DFT results

* O6 U1 W1 in P4, tetragonal: r²SCAN+U, of the electrons alone, at long wavelengths birefringence 0.163, refractive index 2.356
* ordered W0.5Mo0.5O3 in P21/c, monoclinic: r²SCAN, of the electrons alone, at long wavelengths birefringence 0.424, refractive index 2.333
* SiO2 in P-421m: r²SCAN, of the electrons alone, at long wavelengths birefringence 0.016, refractive index 1.353; vs experimental value: SiO2 (amorphous): refractive index 1.45 (infrared); SiO2 (quartz, P3121): size of the birefringence 0.00906 (single crystal, at 632.8 nm)
* beryllium dichloride (BeCl2) in I-43m, cubic: PBE0, of the electrons alone, at long wavelengths birefringence 0.000, refractive index 1.513; vs experimental value: BeCl2 (phase not stated): refractive index 1.719 (293 K)
* Ag1 Au1 Ga2 S4 in Pbam, orthorhombic: r²SCANh, of the electrons alone, at long wavelengths birefringence 0.360, refractive index 2.394
* Li1 Mo1 Nb1 O6 in R3, rhombohedral: r²SCANh, of the electrons alone, at long wavelengths birefringence 0.492, refractive index 2.014
* post-titanite CaGe2O5: r²SCANh, of the electrons alone, at long wavelengths birefringence 0.090, refractive index 1.870
* Gd2 O15 W4 in P21/c, monoclinic: HSE06, on the structure from r²SCAN, of the electrons alone, at long wavelengths birefringence 0.049, refractive index 1.780
* Al2 B2 O7 Sr1 in R-3c, rhombohedral: r²SCAN, of the electrons alone, at long wavelengths birefringence 0.070, refractive index 1.538
* La1 O3 Tl1 in P63cm, hexagonal: r²SCAN, of the electrons alone, at long wavelengths birefringence 0.071, refractive index 2.213
* BaZrTeO6 in P312: PBE0, of the electrons alone, at long wavelengths birefringence 0.166, refractive index 1.786
* Na1 Nb1 O2 in P63/mmc, hexagonal: HSE06, of the electrons alone, at long wavelengths birefringence 1.336, refractive index 2.754
* HPC-bismuth sesquioxide: r²SCANh, of the electrons alone, at long wavelengths birefringence 0.017, refractive index 2.580; vs experimental value: Bi2O3 (P21/c): refractive index 2.45 (at 589 nm)
* BEL (La2Be2O5) in C2/c, monoclinic: r²SCAN, of the electrons alone, at long wavelengths birefringence 0.078, refractive index 2.056
* Al2 La3 O9 Sc1 in P-3c1, trigonal: r²SCAN, of the electrons alone, at long wavelengths birefringence 0.040, refractive index 2.126
* Nb3 O6 Sc1 in P63/mcm, hexagonal: r²SCANh, of the electrons alone, at long wavelengths birefringence 1.179, refractive index 2.995
* Ac1 O3 Y1 in Pnma, orthorhombic: r²SCAN, of the electrons alone, at long wavelengths birefringence 0.039, refractive index 2.032
* O5 Ti1 W1 in P4/n, tetragonal: r²SCAN+U, of the electrons alone, at long wavelengths birefringence 0.056, refractive index 2.012
* B3 Lu1 O6 in R3c, rhombohedral: r²SCAN, of the electrons alone, at long wavelengths birefringence 0.101, refractive index 1.699
* Mg4 Mn1 S1 Te4 in I-4, tetragonal: HSE06, on the structure from r²SCAN+rVV10, of the electrons alone, at long wavelengths birefringence 0.002, refractive index 2.239
* YFO (YFeO3) in R3c, rhombohedral: HSE06, on the structure from r²SCAN+U, of the electrons alone, at long wavelengths birefringence 0.071, refractive index 2.204; vs experimental value: YFeO3 (Pnma): size of the birefringence 0.034 (single crystal, n_a - n_b, light along c, wavelengths 1100-1800 nm; later compensator data somewhat smaller, polarization rotation spectrum)
* Er4 O24 Rb1 Ta2 Tl1 W4 in P21, monoclinic: PBE0, of the electrons alone, at long wavelengths birefringence 0.014, refractive index 1.632
* Au2 Lu1 S4 Sc1 in Pmc21, orthorhombic: r²SCANh, of the electrons alone, at long wavelengths birefringence 0.368, refractive index 2.669
* nickel metasilicate (NiSiO3) in R-3, rhombohedral: HSE06, on the structure from r²SCAN+U, of the electrons alone, at long wavelengths birefringence 0.056, refractive index 1.920